Computed values

## La3GeSe2 (space group Immm), neutral La interstitial, 30-atom cell
DFT-HSE06 results
density of electronic states g(E) within roughly 0.4 eV on either side of the Fermi level: 0.371 states/eV per atom

## CaO₅TeZn (space group C2/c), (110) face, 10.1 Å slab
BEEF-vdW results
E_vac − E_VBM: 6.35 eV